Computed values

cubic RhSi (rhodium silicide) in P2₁3 (0.2 atomic percent excess silicon) was studied in RPBE + transition-state theory with r2SCAN vibrations (remark: the same calculation in r2SCAN missed its lab check on diffusion in compounds; a lower path may exist), where its Ea of the net-transport (non-tracer) diffusivity of Si at 300 °C equals 2.71 eV, its lg D of Si at 100 °C, mass-transport diffusivity rather than tracer diffusivity, D in cm² s⁻¹ equals -34.5, its lg D of Si at 300 °C, mass-transport diffusivity rather than tracer diffusivity, D in cm² s⁻¹ equals -21.7 and its lg D of Si at 400 °C, mass-transport diffusivity rather than tracer diffusivity, D in cm² s⁻¹ equals -18.2.

orthorhombic TiSi₂ (titanium disilicide) in Cmcm (exactly stoichiometric) was studied in RPBE + transition-state theory with r2SCAN vibrations (remark: the same calculation in r2SCAN missed its lab check on diffusion in compounds; leaves out a mechanism that could be faster; a lower path may exist), where its Arrhenius activation energy of the b-axis net-transport diffusion coefficient (not the tracer one) of Si at 300 °C equals 2.43 eV, its log10 D_Si (cm²/s) at 100 °C, ∥ b, net transport, not tracer equals -33.3, its log10 D_Si (cm²/s) at 300 °C, ∥ b, net transport, not tracer equals -21.9 and its log10 D_Si (cm²/s) at 400 °C, ∥ b, net transport, not tracer equals -18.7.

Within RPBE + transition-state theory with r2SCAN vibrations, orthorhombic PdSi (palladium monosilicide) in Pnma (0.2 atomic percent excess silicon) (remark: the same calculation in r2SCAN missed its lab check on diffusion in compounds; a lower path may exist) is found to have a local Arrhenius slope at 300 °C, as an activation energy, of the net-transport (not tracer) diffusivity of Si in the a direction of 2.35 eV, a log10 of the mass-transport (non-tracer) diffusion coefficient of Si along the a axis in cm²/s at 100 °C of -30.4, a log10 of the mass-transport (non-tracer) diffusion coefficient of Si along the a axis in cm²/s at 300 °C of -20.2 and a log10 of the mass-transport (non-tracer) diffusion coefficient of Si along the a axis in cm²/s at 400 °C of -17.1.